Formula, Symmetry, System, Theory, Computed energy gap [eV]
LiC2HO2, P-1, "(010) surface, 14.1 Å film", DFT (LDA), 2.9
Ti6MoCu (100), I4/mmm, 6.4 Å film, hybrid DFT (HSE06), 0.0